{"compound": "hexagonal WMoS2Te2", "space_group": "P-6m2", "method": "PBE+D3(BJ)", "remark": "doubtful: the gap is so narrow that the bands may be crossed or inverted", "calculated band gap [eV]": 0.02}